TiO₂ in the rutile structure with Ge occupying 1 of the Ti sites in 8 formula units, stress-free, space group C2/m, the ideal rutile cell's axes a ≤ b, single domain at 0 K and fixed strain; r2SCAN+rVV10 with PBEsol's Born charges and ε∞ (remark: this method missed its lab check; undoped rutile TiO2 comes out much too soft); large-signal permittivity along c over ±1 MV/cm: 142; induced polarization along c at 1 MV/cm: 12.50 μC/cm2; stored energy density at 1 MV/cm along the c axis: 5.98 J/cm³
layered Ruddlesden-Popper perovskite Ca₂HfO₄, (001) film at 0% biaxial strain, space group Pbca, the ideal Ruddlesden-Popper cell's axes a ≤ b, single domain at 0 K and fixed strain; DFT (PBEsol) (remark: not checked against measurements); effective out-of-plane k value over ±1 MV/cm: 14.4; out-of-plane ΔP at 1 MV/cm: 1.19 μC/cm2; dielectric energy storage density under a field of 1 MV/cm perpendicular to the film: 0.60 J/cm³
anatase cell of 8 TiO₂ units with 1 Nd and 1 Ta occupying Ti positions, space group P1, lowest-energy configuration sampled, fully relaxed at zero pressure, a ≤ b in the parent anatase frame, single domain, strain held fixed, 0 K; DFT (PBEsol) (remark: the same calculation in r2SCAN+rVV10 missed its lab check; the cell is polar, so this may be a frozen ferroelectric's response); large-signal permittivity along a over ±1 MV/cm: 51.6; change in a-axis polarization from 0 to 1 MV/cm for the field polarity with the smaller response: 4.41 μC/cm2; stored energy density at 1 MV/cm along a (stiffer field polarity): 2.16 J/cm³; a-axis polarisation induced by a field of 1 MV/cm in the more polarisable sense: 4.56 μC/cm2; energy storage density at 1 MV/cm along the a axis, in the softer sense: 2.29 J/cm³
TiO₂ in the rutile structure with Si occupying 1 of the Ti sites in 16 formula units, stress-free, space group Fmmm, the ideal rutile cell's axes a ≤ b, single domain at 0 K and fixed strain; r2SCAN+rVV10 with PBEsol's Born charges and ε∞ (remark: this method missed its lab check; functionals disagree on whether it's polar; undoped rutile TiO2 comes out much too soft); large-signal permittivity along c over ±1 MV/cm: 211; induced polarization along c at 1 MV/cm: 18.63 μC/cm2; stored energy density at 1 MV/cm along the c axis: 7.86 J/cm³
SrTiO₃ perovskite (1 Mg_Ti + 1 O vacancy per 4 f.u.), minimum-energy configuration among those sampled, fully optimized, Pm symmetry, a ≤ b ≤ c in pseudocubic notation, monodomain, clamped-cell response at 0 K; r2SCAN+rVV10 with PBEsol's Born charges and ε∞ (remark: this method missed its lab check; the cell is polar, so this may be a frozen ferroelectric's response; omits the quantum motion that keeps real SrTiO3 non-polar); large-signal permittivity along c over ±1 MV/cm: 121; P(1 MV/cm) − P(0) along c in the stiffer sense: 10.57 μC/cm2; stored energy per unit volume at 1 MV/cm applied along c in the stiffer sense: 3.95 J/cm³; induced polarization at 1 MV/cm in the softer direction along the c axis: 10.71 μC/cm2; stored energy density at 1 MV/cm along c (softer field polarity): 3.87 J/cm³
(Al, P) co-doped rutile TiO₂ with 1 Al and 1 P on Ti sites in 8 formula units, lowest-energy configuration found, relaxed to zero stress, space group P1, ideal rutile axes with a ≤ b, single domain at 0 K and constant strain; r2SCAN+rVV10 with PBEsol's Born charges and ε∞ (remark: this method missed its lab check; the cell is polar, so this may be a frozen ferroelectric's response; undoped rutile TiO2 comes out much too soft); large-signal permittivity along c over ±1 MV/cm: 47.9; P(1 MV/cm) − P(0) along c in the stiffer sense: 3.98 μC/cm2; stored energy per unit volume at 1 MV/cm applied along c in the stiffer sense: 1.96 J/cm³; induced polarization at 1 MV/cm in the softer direction along the c axis: 4.33 μC/cm2; stored energy density at 1 MV/cm along c (softer field polarity): 2.18 J/cm³
superlattice of alternating (110) layers of perovskite SrTiO₃ and LaAlO₃, 3 and 1 cation planes in turn, stress-free, space group Pmma, pseudocubic axes a ≤ b, single domain at 0 K and fixed strain; r2SCAN+rVV10 with PBEsol's Born charges and ε∞ (remark: this method missed its lab check; omits the quantum motion that keeps real SrTiO3 non-polar); finite-field dielectric constant along the stacking direction between ±1 MV/cm: 88.5; out-of-plane ΔP at E = 1 MV/cm: 7.75 μC/cm2; energy storage density at 1 MV/cm perpendicular to the layers: 3.80 J/cm³
TiO₂ in its rutile form, (100) film strained 50% of the way to the lattice of IrO2, space group Pnn2, the ideal rutile cell's axes, single domain at 0 K and fixed strain; r2SCAN+rVV10 with PBEsol's Born charges and ε∞ (remark: this method missed its lab check; functionals give different space groups; the cell is polar, so this may be a frozen ferroelectric's response; undoped rutile TiO2 comes out much too soft); effective out-of-plane k value over ±1 MV/cm: 220; out-of-plane ΔP at 1 MV/cm: 19.36 μC/cm2; dielectric energy storage density under a field of 1 MV/cm perpendicular to the film: 10.66 J/cm³
anatase phase of TiO₂, film with +1% equibiaxial strain in the (001) plane, I41/amd symmetry, ideal anatase axes ordered a ≤ b, monodomain, cell fully clamped, 0 K; DFT-LDA (remark: the same calculation in r2SCAN+rVV10 missed its lab check); effective out-of-plane k value over ±1 MV/cm: 27.1; out-of-plane ΔP at 1 MV/cm: 2.31 μC/cm2; dielectric energy storage density under a field of 1 MV/cm perpendicular to the film: 1.15 J/cm³
perovskite SrTiO3 with 1 Zr for Ti in 8 formula units, stress-free, space group R3, pseudocubic axes a ≤ b ≤ c, single domain at 0 K and fixed strain; DFT (PBEsol) (remark: the same calculation in r2SCAN+rVV10 missed its lab check; seems to include a switch that may be irreversible; the cell is polar, so this may be a frozen ferroelectric's response; omits the quantum motion that keeps real SrTiO3 non-polar); large-signal permittivity along c over ±1 MV/cm: 248; P(1 MV/cm) − P(0) along c in the stiffer sense: 5.94 μC/cm2; stored energy per unit volume at 1 MV/cm applied along c in the stiffer sense: 2.74 J/cm³; induced polarization at 1 MV/cm in the softer direction along the c axis: 37.85 μC/cm2; stored energy density at 1 MV/cm along c (softer field polarity): 3.25 J/cm³
TiO₂ in the rutile structure with Ca on 1 of the Ti sites and 1 O site left vacant in 12 formula units, lowest arrangement found, stress-free, space group Pm, the ideal rutile cell's axes a ≤ b, single domain at 0 K and fixed strain; r2SCAN+rVV10 with PBEsol's Born charges and ε∞ (remark: this method missed its lab check; the rutile cell is partly reconstructed; the rutile cell can't hold a distortion that may lower it; functionals disagree on whether it's polar; the cell is polar, so this may be a frozen ferroelectric's response; undoped rutile TiO2 comes out much too soft); large-signal permittivity along c over ±1 MV/cm: 190; P(1 MV/cm) − P(0) along c in the stiffer sense: 15.26 μC/cm2; stored energy per unit volume at 1 MV/cm applied along c in the stiffer sense: 5.38 J/cm³; induced polarization at 1 MV/cm in the softer direction along the c axis: 18.25 μC/cm2; stored energy density at 1 MV/cm along c (softer field polarity): 8.04 J/cm³
perovskite NaNbO3, stress-free, space group R3c, pseudocubic axes a ≤ b ≤ c, single domain at 0 K and fixed strain; DFT (PBEsol) (remark: the same calculation in r2SCAN+rVV10 missed its lab check; functionals give different space groups; the cell is polar, so this may be a frozen ferroelectric's response); large-signal permittivity along a over ±1 MV/cm: 55.1; change in a-axis polarization from 0 to 1 MV/cm for the field polarity with the smaller response: 3.83 μC/cm2; stored energy density at 1 MV/cm along a (stiffer field polarity): 1.78 J/cm³; a-axis polarisation induced by a field of 1 MV/cm in the more polarisable sense: 5.74 μC/cm2; energy storage density at 1 MV/cm along the a axis, in the softer sense: 3.12 J/cm³
TiO₂ in the rutile structure with Hf occupying 1 of the Ti sites in 8 formula units, (110) layer locked in plane to the SnO₂ lattice, single-domain monoclinic Cm, parent rutile cell with b ≥ a, all lattice vectors held fixed, 0 K; r2SCAN+rVV10 with PBEsol's Born charges and ε∞ (remark: this method missed its lab check; functionals give different space groups; for one orientation of the dopants; the cell is polar, so this may be a frozen ferroelectric's response; undoped rutile TiO2 comes out much too soft); effective out-of-plane k value over ±1 MV/cm: 83.0; out-of-plane ΔP at 1 MV/cm: 7.26 μC/cm2; dielectric energy storage density under a field of 1 MV/cm perpendicular to the film: 3.32 J/cm³
perovskite phase of SrTiO₃, (001)-oriented film under -2% biaxial strain, space group I4cm, pseudocubic axes with a ≤ b, single domain, 0 K, constant strain; DFT-LDA (remark: the same calculation in r2SCAN+rVV10 missed its lab check; seems to include a switch that may be irreversible; the cell is polar, so this may be a frozen ferroelectric's response; omits the quantum motion that keeps real SrTiO3 non-polar); effective out-of-plane k value over ±1 MV/cm: 271; through-thickness polarization induced by a 1 MV/cm field (polarity with the weaker response): 5.96 μC/cm2; stored energy density at an out-of-plane field of 1 MV/cm in the stiffer direction: 2.70 J/cm³
Al-doped anatase TiO₂ with 1 Al on the Ti sublattice and 1 Li at interstitial sites per 16 f.u., space group C2, lowest-energy configuration sampled, fully relaxed at zero pressure, a ≤ b in the parent anatase frame, single domain, strain held fixed, 0 K; r2SCAN+rVV10 with PBEsol's Born charges and ε∞ (remark: this method missed its lab check); differential permittivity along b averaged over fields from −1 to +1 MV/cm: 53.8; ΔPb from 0 to 1 MV/cm (E ∥ b): 4.67 μC/cm2; stored energy density at 1 MV/cm along the b axis: 2.33 J/cm³
Hf-doped CaTiO₃ perovskite (7 Hf replacing Ti per 8 f.u.), single stress-free SQS, space group P1̄, pseudocubic axes a ≤ b ≤ c, single-domain response at 0 K and constant strain; DFT-LDA (remark: not checked against measurements; r2SCAN+rVV10 overestimates undoped CaTiO3's permittivity); large-signal permittivity along a over ±1 MV/cm: 49.6; field-induced polarization along a at 1 MV/cm: 4.31 μC/cm2; ESD at 1 MV/cm along a: 2.12 J/cm³
SrTiO₃ perovskite (2 Er_Ti + 1 O vacancy per 4 f.u.), minimum-energy configuration among those sampled, fully optimized, Pm symmetry, a ≤ b ≤ c in pseudocubic notation, monodomain, clamped-cell response at 0 K; r2SCAN+rVV10 with PBEsol's Born charges and ε∞ (remark: this method missed its lab check; omits the quantum motion that keeps real SrTiO3 non-polar); large-signal permittivity along a over ±1 MV/cm: 25.1; change in a-axis polarization from 0 to 1 MV/cm for the field polarity with the smaller response: 2.13 μC/cm2; stored energy density at 1 MV/cm along a (stiffer field polarity): 1.02 J/cm³; a-axis polarisation induced by a field of 1 MV/cm in the more polarisable sense: 2.13 μC/cm2; energy storage density at 1 MV/cm along the a axis, in the softer sense: 1.08 J/cm³
B-doped anatase TiO₂ with 1 B on the Ti sublattice and 1 H at interstitial sites per 8 f.u., space group P1, lowest-energy configuration sampled, fully relaxed at zero pressure, a ≤ b in the parent anatase frame, single domain, strain held fixed, 0 K; DFT-LDA (remark: the same calculation in r2SCAN+rVV10 missed its lab check; the cell is polar, so this may be a frozen ferroelectric's response); differential permittivity along b averaged over fields from −1 to +1 MV/cm: 44.2; change in b-axis polarization from 0 to 1 MV/cm, for the stiffer sign of the field: 3.78 μC/cm2; energy-storage density W at E = 1 MV/cm (E ∥ b, stiffer polarity): 1.87 J/cm³; b-axis polarisation at 1 MV/cm relative to zero field (softer sense): 3.87 μC/cm2; energy stored per unit volume in a 1 MV/cm field along the softer of the ±b directions: 1.93 J/cm³
perovskite CaHfO3, (111) film at -2% biaxial strain, space group P21/c, pseudocubic axes a ≤ b ≤ c, single domain at 0 K and fixed strain; DFT-LDA (remark: not checked against measurements); effective out-of-plane k value over ±1 MV/cm: 29.4; out-of-plane ΔP at 1 MV/cm: 2.52 μC/cm2; dielectric energy storage density under a field of 1 MV/cm perpendicular to the film: 1.25 J/cm³
a (110) superlattice of rutile TiO2 and SiO2, 1 and 1 cation planes in turn, stress-free, space group Pmm2, the ideal rutile cell's axes a ≤ b, single domain at 0 K and fixed strain; DFT-LDA (remark: the same calculation in r2SCAN+rVV10 missed its lab check; the cell is polar, so this may be a frozen ferroelectric's response; undoped rutile TiO2 comes out much too soft); finite-field dielectric constant along the stacking direction between ±1 MV/cm: 24.4; out-of-plane ΔP at E = 1 MV/cm: 2.07 μC/cm2; energy storage density at 1 MV/cm perpendicular to the layers: 1.03 J/cm³
CaTiO₃ perovskite (2 Sc_Ti + 1 O vacancy per 8 f.u.), minimum-energy configuration among those sampled, fully optimized, P1 symmetry, a ≤ b ≤ c in pseudocubic notation, monodomain, clamped-cell response at 0 K; r2SCAN+rVV10 with PBEsol's Born charges and ε∞ (remark: this method missed its lab check; the cell is polar, so this may be a frozen ferroelectric's response; r2SCAN+rVV10 overestimates undoped CaTiO3's permittivity); differential permittivity along b averaged over fields from −1 to +1 MV/cm: 62.4; change in b-axis polarization from 0 to 1 MV/cm, for the stiffer sign of the field: 5.43 μC/cm2; energy-storage density W at E = 1 MV/cm (E ∥ b, stiffer polarity): 2.70 J/cm³; b-axis polarisation at 1 MV/cm relative to zero field (softer sense): 5.44 μC/cm2; energy stored per unit volume in a 1 MV/cm field along the softer of the ±b directions: 2.73 J/cm³
SrTiO₃ perovskite (1 Ca_Ti + 1 O vacancy per 8 f.u.), minimum-energy configuration among those sampled, fully optimized, P1 symmetry, a ≤ b ≤ c in pseudocubic notation, monodomain, clamped-cell response at 0 K; r2SCAN+rVV10 with PBEsol's Born charges and ε∞ (remark: this method missed its lab check; seems to include a switch that may be irreversible; the cell is polar, so this may be a frozen ferroelectric's response; omits the quantum motion that keeps real SrTiO3 non-polar); differential permittivity along b averaged over fields from −1 to +1 MV/cm: 204; change in b-axis polarization from 0 to 1 MV/cm, for the stiffer sign of the field: 7.19 μC/cm2; energy-storage density W at E = 1 MV/cm (E ∥ b, stiffer polarity): 3.08 J/cm³; b-axis polarisation at 1 MV/cm relative to zero field (softer sense): 28.72 μC/cm2; energy stored per unit volume in a 1 MV/cm field along the softer of the ±b directions: 5.20 J/cm³
NaCl-type MgO, (111) layer, -1% equibiaxial strain, R3̄m monodomain, pc axes a ≤ b ≤ c, constant-strain conditions at 0 K; r2SCAN+rVV10 with PBEsol's Born charges and ε∞ (remark: not checked against measurements; r2SCAN+rVV10 misses the rise in permittivity seen in real (Be,Mg)O films); effective out-of-plane k value over ±1 MV/cm: 9.06; out-of-plane ΔP at 1 MV/cm: 0.71 μC/cm2; dielectric energy storage density under a field of 1 MV/cm perpendicular to the film: 0.36 J/cm³
Zr-doped CaTiO₃ perovskite (3 Zr replacing Ti per 8 f.u.), single SQS cell clamped at its stress-free shape and volume, P1 space group, pseudocubic setting with a ≤ b ≤ c, one domain, T = 0 K; r2SCAN+rVV10 with PBEsol's Born charges and ε∞ (remark: this method missed its lab check; the cell is polar, so this may be a frozen ferroelectric's response; r2SCAN+rVV10 overestimates undoped CaTiO3's permittivity); large-signal permittivity along a over ±1 MV/cm: 92.7; change in a-axis polarization from 0 to 1 MV/cm for the field polarity with the smaller response: 5.87 μC/cm2; stored energy density at 1 MV/cm along a (stiffer field polarity): 2.79 J/cm³; a-axis polarisation induced by a field of 1 MV/cm in the more polarisable sense: 10.37 μC/cm2; energy storage density at 1 MV/cm along the a axis, in the softer sense: 5.37 J/cm³
Be-substituted rocksalt MgO (4 Be_Mg per 16-f.u. cell), one quasi-random cell, (001) film clamped to the lattice of VN, space group P1, pseudocubic axes a ≤ b, single domain at 0 K and fixed strain; r2SCAN+rVV10 with PBEsol's Born charges and ε∞ (remark: not checked against measurements; r2SCAN+rVV10 misses the rise in permittivity seen in real (Be,Mg)O films); effective out-of-plane k value over ±1 MV/cm: 11.2; through-thickness polarization induced by a 1 MV/cm field (polarity with the weaker response): 0.91 μC/cm2; stored energy density at an out-of-plane field of 1 MV/cm in the stiffer direction: 0.45 J/cm³
TiO₂ in the rutile structure with Mg on 1 of the Ti sites and 1 O site left vacant in 8 formula units, lowest-energy configuration found, (101) film epitaxially strained to SnO₂, space group P1, ideal rutile axes, single domain at 0 K and constant strain; DFT-LDA (remark: the same calculation in r2SCAN+rVV10 missed its lab check; for one orientation of the dopants; seems to include a switch that may be irreversible; the cell is polar, so this may be a frozen ferroelectric's response; undoped rutile TiO2 comes out much too soft); effective out-of-plane k value over ±1 MV/cm: 125; through-thickness polarization induced by a 1 MV/cm field (polarity with the weaker response): 8.03 μC/cm2; stored energy density at an out-of-plane field of 1 MV/cm in the stiffer direction: 3.75 J/cm³
perovskite phase of BaZrO₃, (001)-oriented film under -3% biaxial strain, space group I4/mcm, pseudocubic axes with a ≤ b, single domain, 0 K, constant strain; DFT-LDA (remark: not checked against measurements); effective out-of-plane k value over ±1 MV/cm: 64.1; out-of-plane ΔP at 1 MV/cm: 5.58 μC/cm2; dielectric energy storage density under a field of 1 MV/cm perpendicular to the film: 2.68 J/cm³
Zr-doped SrTiO₃ perovskite (1 Zr replacing Ti per 4 f.u.), film orientation: (001), biaxial strain: +1%, space group: P1, axes: pseudocubic with a ≤ b, single domain, temperature: 0 K, fixed strain; DFT (PBEsol) (remark: the same calculation in r2SCAN+rVV10 missed its lab check; for one orientation of the dopants; the cell is polar, so this may be a frozen ferroelectric's response; omits the quantum motion that keeps real SrTiO3 non-polar); effective out-of-plane k value over ±1 MV/cm: 56.7; through-thickness polarization induced by a 1 MV/cm field (polarity with the weaker response): 4.08 μC/cm2; stored energy density at an out-of-plane field of 1 MV/cm in the stiffer direction: 1.98 J/cm³
perovskite phase of SrHfO₃, (111) layer, +2% equibiaxial strain, P21/c monodomain, pc axes a ≤ b ≤ c, constant-strain conditions at 0 K; DFT (PBEsol) (remark: not checked against measurements); effective out-of-plane k value over ±1 MV/cm: 29.9; out-of-plane ΔP at 1 MV/cm: 2.56 μC/cm2; dielectric energy storage density under a field of 1 MV/cm perpendicular to the film: 1.27 J/cm³
rutile TiO₂/ZrO₂ (110) superlattice, layers alternately 2 and 1 cation planes thick, stress-free, space group P1̄, a ≤ b in the ideal rutile setting, mechanically clamped single-domain response at 0 K; DFT (PBEsol) (remark: the same calculation in r2SCAN+rVV10 missed its lab check; the rutile cell can't hold a distortion that may lower it; undoped rutile TiO2 comes out much too soft); finite-field dielectric constant along the stacking direction between ±1 MV/cm: 80.5; out-of-plane ΔP at E = 1 MV/cm: 7.04 μC/cm2; energy storage density at 1 MV/cm perpendicular to the layers: 3.48 J/cm³
Ruddlesden-Popper Sr2HfO4, stress-free, space group P42/ncm, the ideal Ruddlesden-Popper cell's axes a ≤ b, single domain at 0 K and fixed strain; DFT-LDA (remark: not checked against measurements); differential permittivity along b averaged over fields from −1 to +1 MV/cm: 22.3; ΔPb from 0 to 1 MV/cm (E ∥ b): 1.88 μC/cm2; stored energy density at 1 MV/cm along the b axis: 0.94 J/cm³
perovskite CaTiO3, (001) film clamped to the lattice of SrVO3, space group P21/m, pseudocubic axes a ≤ b, single domain at 0 K and fixed strain; DFT (PBEsol) (remark: the same calculation in r2SCAN+rVV10 missed its lab check; its symmetry isn't settled; r2SCAN+rVV10 overestimates undoped CaTiO3's permittivity); effective out-of-plane k value over ±1 MV/cm: 198; out-of-plane ΔP at 1 MV/cm: 17.41 μC/cm2; dielectric energy storage density under a field of 1 MV/cm perpendicular to the film: 5.49 J/cm³